First-principles data

compound  system  theory  remark  result
5-layer stack of WSe2 in AbA BcB CaC AcA CaC stacking  sites labeled bottom to top, uppercase for anions and lowercase for cations  HSE06 on r2SCAN+rVV10 geometries  not checked against measurements  ΔV (electrostatic potential averaged over atomic sites, layer 2 − layer 1, counted from the bottom) -37.0 mV; ΔV (electrostatic potential averaged over atomic sites, layer 3 − layer 2, counted from the bottom) -45.1 mV; ΔV (electrostatic potential averaged over atomic sites, layer 4 − layer 3, counted from the bottom) -0.8 mV; ΔV (electrostatic potential averaged over atomic sites, layer 5 − layer 4, counted from the bottom) -7.7 mV
a 3-layer stack of H-MoTe2 in AbA CaC AcA stacking  sites lettered from the bottom, anions in capitals  optB86b-vdW  not checked against measurements  ΔV (electrostatic potential averaged over atomic sites, layer 2 − layer 1, counted from the bottom) 62.1 mV; ΔV (electrostatic potential averaged over atomic sites, layer 3 − layer 2, counted from the bottom) -7.2 mV
4-layer stack of BN in Ab Bc Ab Ba stacking  sites labeled bottom to top, uppercase for anions and lowercase for cations  optB86b-vdW  not checked against measurements  ΔV (electrostatic potential averaged over atomic sites, layer 2 − layer 1, counted from the bottom) 156.9 mV; ΔV (electrostatic potential averaged over atomic sites, layer 3 − layer 2, counted from the bottom) -136.3 mV; ΔV (electrostatic potential averaged over atomic sites, layer 4 − layer 3, counted from the bottom) -26.0 mV
a 4-layer stack of WS2 in AbA CaC AcA CaC stacking  sites lettered from the bottom, anions in capitals  rev-vdW-DF2 with spin-orbit coupling  not checked against measurements  ΔV (electrostatic potential averaged over atomic sites, layer 2 − layer 1, counted from the bottom) 67.7 mV; ΔV (electrostatic potential averaged over atomic sites, layer 3 − layer 2, counted from the bottom) -0.2 mV; ΔV (electrostatic potential averaged over atomic sites, layer 4 − layer 3, counted from the bottom) -8.1 mV
few-layer MoS2 (N = 4, stacking order AbA BcB CbC AcA)  sites labeled bottom to top, uppercase for anions and lowercase for cations  LDA  not checked against measurements  ΔV (electrostatic potential averaged over atomic sites, layer 2 − layer 1, counted from the bottom) -68.8 mV; ΔV (electrostatic potential averaged over atomic sites, layer 3 − layer 2, counted from the bottom) 0.0 mV; ΔV (electrostatic potential averaged over atomic sites, layer 4 − layer 3, counted from the bottom) 68.8 mV